Simulation summary

compound & space group & case & functional & density of states within about 0.2 eV of the Fermi energy [states/eV per atom] \\
\hline
NiYP & P63/mmc & - & DFT-LDA & 0.483 \\
LaSc2Ga3 & P4/mmm & -0.8% biaxial strain in the (001) plane & WC & 0.518 \\